Within r2SCAN meta-GGA, Mn3C in Pnma (remark: the magnetic order is undecided) is found to have a maximum atomic magnetic moment μ_max of 2.86 μB, a μ0M of 0.73 T and a magnitude of the spin polarization at the Fermi level of 18 %.